First-principles data

Calculations on the formation of N(CH3)2* and SiH3* from SiH3N(CH3)2* on the Si-terminated (10-12) face of NbSi2 precoated with silicon at 13.7 at./nm² (1.53 nm² cell) with harmonic transition-state theory on rev-vdW-DF2 (remark: this method missed its lab check on clean surfaces' barriers; the surface itself rearranges; the layer rearranges into a higher form than its reference, and a lower one may exist; the layer has a lower arrangement that the search missed) yield a log10 of the backward rate constant in s⁻¹ (300 °C, per site at unit coverages) of 1.2.
Calculations on Nb in place of one Rh atom 1.2 Å below the Rh(110) surface with BEEF-vdW on rescaled rev-vdW-DF2 geometries (remark: the same calculation in rev-vdW-DF2 missed its lab check on pure metals) yield a substitution energy (Nb taken from solid Nb, Rh returned to solid Rh) of -2.09 eV and a segregation energy (from the like site 5.2 Å deep, negative if this site is favored) of -0.19 eV.
With PBEsol ΔSCF on r²SCAN+rVV10 geometries, we obtain for a surface O atom (bonded to 3 Zr, and to Hf of the adsorbate; 0.8 Å below the adsorbate-free surface's top heavy atom) beside intact adsorbed Hf(NEtMe)4 on hydroxylated m-ZrO2(-111) slab with 4.5 bridge-bonded OH per nm² of surface (coverage 0.75 per nm²) (remark: its lab check passed, but had no case like this; at best metastable, as a reacted form is lower; a bond of the surface opens) a core-level O 1s binding energy (from the vacuum level of the adsorbate-free surface, calibrated to one measured line) of 534.52 eV and a core-level O 1s binding-energy shift (relative to the substrate's own line) of -0.31 eV.
With r²SCAN on HSE06 geometries, we obtain for a Mg–Cu defect pair (Mg_Zn–Cu_Zn) in wurtzite OZn (charge +1, spin 1, about C1 symmetry, nucleus: Zn with 4 O at 1.95 to 2.04 Å, 3.31 Å from the atom with the most spin) (remark: the isotropic part lacks core polarization) an isotropic ⁶⁷Zn hyperfine coupling a of -4.17 MHz and an axial ⁶⁷Zn hyperfine coupling b (A∥ = a + 2b) of -0.50 MHz.